Simulation summary

HSE06 ΔSCF on r2SCAN+rVV10 geometries predicts that a surface Si atom (bonded to 3 Si, and to O of the adsorbate; 0.5 Å below the adsorbate-free surface's top heavy atom) beside intact adsorbed W(CO)6 on bare Si(100), with buckled dimers (p(2×2)) (coverage 0.85 per nm²) (remark: its lab check passed, but had no case like this; at best metastable, as a reacted form is lower) has a Si 2p3/2 binding energy (referenced to the vacuum level of the adsorbate-free surface, calibrated to one measured line) of 104.99 eV and a ΔBE(Si 2p3/2) vs. the substrate peak of 0.70 eV.

CCSD(T)//ωB97X-D3(BJ) predicts that the gas-phase DEA channel Mg(SiH3)2 + e⁻ → Mg(SiH3)⁻ + SiH3 (remark: not checked against measurements) has a thermodynamic energy threshold E_thr at 0 K of 1.23 eV.